Task: estimate the DFT (r2SCAN) result for WBa₃O₆ in P2₁/c, No. 14.
Answer: magnetic moment 0.00 μB per atom